Simulation summary

Task: estimate the r2SCAN+rVV10 result for KPbO2 (space group R-3m) (remark: the magnetic order is undecided).
Answer: net magnetization 0.10 μB/atom

Q: What does r2SCAN give for Pb2BaF6 (space group P-3m1, No. 164)?
A: The compression modulus is 71 GPa.

Q: What does PBEsol give for rock-salt CsF (space group Fm-3m)?
A: The magnitude ratio of negative to positive mode contributions to the CTE at room temperature (PBEsol) is 3 %.

Q: What does r2SCAN+rVV10 give for Tl2Pt3Sb (space group P-6m2, No. 187)?
A: The volume is 21.4 A^3/atom.